Computed values

Formula	Space group	System	Theory	Remark	Result
W3MoSe4Te4	Pm	-	r2SCAN+D3(BJ)	-	lattice parameter a 6.103 Å; lattice constant b 3.385 Å; unit-cell parameter c 13.97 Å; lattice parameter β (conventional cell) 90.36 degrees
F6NbZn	No. 149	-	r2SCAN meta-GGA	-	lattice parameter a 4.954 Å; unit-cell parameter c 4.797 Å
NiCuIn3	P3m1	Pb substituting for In (next to 3 Cu, 6 In and 2 Ni), 1 in 18	r2SCAN meta-GGA	-	lattice parameter a 4.486 Å; unit-cell parameter c 5.301 Å; average distance from the dopant site to its 11 nearest neighbors 3.027 Å; ΔV/V (per-atom volumes) 1.265 %
CuInSe4Si	No. 82	-	r2SCAN meta-GGA	-	lattice parameter a 5.834 Å; unit-cell parameter c 10.37 Å
Ca2GaP3Pt7	No. 119	-	r2SCAN meta-GGA	-	lattice parameter a 4.006 Å; unit-cell parameter c 27.14 Å
ordered InAs0.4Sb0.6	No. 12	-	DFT (PBEsol)	-	lattice parameter a 7.091 Å; lattice constant b 4.094 Å; unit-cell parameter c 17.71 Å
Al3B2Fe5	No. 127	-	r2SCAN meta-GGA	-	lattice parameter a 8.589 Å; unit-cell parameter c 2.882 Å
Cu2RhZn5	No. 12	-	r2SCAN meta-GGA	-	lattice parameter a 5.392 Å; lattice constant b 5.392 Å; unit-cell parameter c 7.616 Å
As2Se5	No. 43	P substitutional on As, site fraction 1/12	DFT (PBEsol)	doubtful: the cells may differ in a second way, such as a distortion that only some of them made, so their differences needn't come from the stated change	lattice parameter a 11.78 Å; lattice constant b 28.35 Å; unit-cell parameter c 5.786 Å; ΔV/V (per-atom volumes) -6.529 %
S2SnTe2W	No. 8	-	r2SCAN+rVV10	-	lattice parameter a 13.16 Å; lattice constant b 3.416 Å; unit-cell parameter c 6.862 Å; calculated density 6.859 g/cm³; mean NN distance 2.550 Å; lattice parameter β (conventional cell) 102.6 degrees
YAuAgAl	F-43m	-	r2SCAN meta-GGA	-	lattice parameter a 6.785 Å
Cu3Pd3Pt	No. 148	-	r2SCAN meta-GGA	-	lattice parameter a 7.086 Å; unit-cell parameter c 13.14 Å; calculated density 12.30 g/cm³; mean NN distance 2.594 Å; shortest nearest-neighbor distance 2.587 Å